First-principles data

Formula & Theory & Remark & Bond dissociation energy at 0 K [eV] \\
\hline
the gas-phase dissociation MnCl(CO)3 → Mn(CO)3 + Cl & r2SCAN-D4//ωB97X-D3(BJ) & not checked against measurements & 4.36 \\
the gas-phase dissociation TeEtF → TeEt + F & CCSD(T)//ωB97X-D3(BJ) & not checked against measurements & 3.61 \\